Within PBEsol ΔSCF on r2SCAN+rVV10 geometries, a Cl atom (in ClH2Si; bonded to Si) of reacted SiH3Cl (split into ClH2Si (on Cu) and H (on Cu)) on uncovered (111) face of copper (areal coverage of 1.14 per square nanometer) (remark: not checked against measurements; other products may be lower) is found to have a ΔBE(Cl 2p3/2) vs. Cl bonded to Si in SiH3Cl(g) (adsorbate-free surface work function Φ added) of -2.49 eV. Within HSE06 on r2SCAN+rVV10 geometries, rock salt Ga0.75Sc0.25N with Y on 12.5% of the cation sites (stress-free, one quasi-random Ga30Sc12Y6N48 cell) (remark: not checked against measurements) is found to have a VBM position with the wurtzite VBM as zero, anion-aligned of 0.57 eV and a conduction-band offset relative to the wurtzite phase, aligned at the anions of -0.08 eV. A B atom (in B2H6; bonded to 3 H, and to O of the surface) of reacted B2H6 (rearranged) on hydroxyl-covered monoclinic ZrO2(-111) with a bridging OH density of 4.5 × 10¹⁴ cm⁻² (areal coverage of 0.75 per square nanometer) was studied in r2SCAN ΔSCF on r2SCAN+rVV10 geometries (remark: not checked against measurements; other products may be lower), where its BE(B 1s) − BE(B 1s, B bonded to 4 H and B in B2H6 gas) equals -1.63 eV, its B 1s BE shift due to initial-state effects (ref. B bound to 4 H and B in B2H6 vapour) equals 0.35 eV and its final-state contribution to the B 1s core-level shift relative to B bonded to 4 H and B in gas-phase B2H6 equals -1.98 eV. polar o-ZrO2 with 6.25% of the cations replaced by Y and 1.56% of the O sites left vacant as compensation ((001) film, -3% biaxial strain, Zr30Y2O63 SQS cell, single domain, axis 1 = long axis, axis 3 ∥ P (fluorite reference)) was studied in r2SCAN (remark: not checked against measurements; functionals disagree widely), where its effective d33 of a film clamped by its substrate, along the film normal equals -0.84 pm/V. F⁻-induced Ge–O bond scission in the GeO2 model cluster GeF3-OGe(OH)3 in water (3 added explicit waters, c(etchant) = 1 mol/L, along the associative path) was studied in ωB97M-V/C-PCM//B3LYP-D4 (remark: this method missed its lab check), where its overall free-energy barrier ΔG‡ (25 °C, largest climb from the reactants or any earlier minimum) equals 41.3 kJ/mol and its base-10 logarithm of the per-bond Eyring rate in s⁻¹ at 25 °C and an etchant concentration of 1 mol L⁻¹ equals 5.6. The reaction Si-N + NH3 → Si-NH2 + H-N of one molecule with one Si-N bond in amorphous hydrogenated silicon carbonitride (a-SiCN:H) containing 39 at.% hydrogen (Si36N22C28H54 model) (lowest among the bonds of this kind examined) was studied in r2SCAN+rVV10 (remark: barely checked against measurements; the glass is a bond-switching model; probably about 0.2 eV too low, to judge by coupled cluster on molecules), where its relative TS energy ΔE_TS (w.r.t. the gas-phase reactant and guest-free glass) equals 0.71 eV. *CH3 decomposition to *CH2 + *H over Rh(111) already covered by 7.9 CH3/nm² (slab area 1.01 × 10⁻¹⁴ cm² per cell) was studied in r2SCAN+rVV10//rev-vdW-DF2 (remark: the same calculation in rev-vdW-DF2 missed its lab check on clean surfaces' barriers; the layer rearranges into a higher form than its reference, and a lower one may exist; the search may have missed a lower arrangement of the layer; the slab's lower magnetic state isn't used), where its E_TS − E_IS, with the adsorbed reactant as initial state equals 0.43 eV, its E_a,rev (from separately adsorbed products) equals 0.30 eV and its TS energy shift, covered minus clean surface, gas-referenced equals 1.09 eV. Mo(NH2)F* dissociation to MoF* + NH2* on β-Mo2N(001) (Mo/N termination) was studied in r2SCAN+rVV10//rev-vdW-DF2 (remark: the same calculation in rev-vdW-DF2 missed its lab check), where its E_TS − E_IS, with the adsorbed reactant as initial state equals 1.06 eV. Within ωB97M-V//ωB97X-D3(BJ), the gas-phase dissociative electron attachment e⁻ + HfCl3(SMe) → HfCl2(SMe)⁻ + Cl (remark: not checked against measurements; a ground state's spin is unsure) is found to have a thermodynamic threshold energy at 0 K of 4.20 eV. Within LAK on r2SCAN geometries, an O atom (bonded to 1 In and 3 Zn; 2.61 Å from the defect) at an O vacancy holding two H (charge +2; as one H on metal and a hydroxyl; the missing O was bonded to 1 In and 3 Zn; nearest metals Zn at 1.9 Å, Zn at 2.2 Å, In at 2.3 Å, Zn at 2.8 Å and Zn at 3.1 Å) in amorphous In-Zn oxide (In:Zn = 1:5) (remark: such values missed their lab check; a learned potential made the glass; the sign means little, as η is near 1) is found to have a nuclear quadrupole coupling constant C_Q of ¹⁷O of -1.32 MHz. Within optB88-vdW//rev-vdW-DF2, the reaction CNH2* → NH2* + C* on Ni/Si-terminated NiSi(010) (axes b < a < c) (remark: not checked against measurements) is found to have a reaction energy at infinite separation of the adsorbed species of -0.37 eV. Within transition-state theory on rev-vdW-DF2//r2SCAN+rVV10 (no better than guessing on published processes), the initial uptake of bis(ethylcyclopentadienyl)ruthenium after the inhibitor hexanethiol (100 Pa; a layer with a one-molecule gap in each cell wherever it stays) on bare Cu(111) versus methylated amorphous SiO2 (a model of SiOCH), with 2.8 Si-CH3 and 1.4 OH per nm² (precursor at 10 Pa) (remark: this method missed its lab check on sticking probabilities; first steps on ideal surfaces, not a film's selectivity; one patch of a glass that a learned potential made; the limits are for a further step that takes 1 s or no time; the slab may have a lower form; this approach missed its lab check on selectivity; uptake on Cu(111) is rough; uptake on SiOCH may be too high) is found to have a lower bound on log10(r_uptake on Cu(111) / r_uptake on SiOCH) at 150 °C of -15.9 and an upper limit of the common logarithm of the uptake rate on Cu(111) divided by that on SiOCH, 150 °C of -12.9.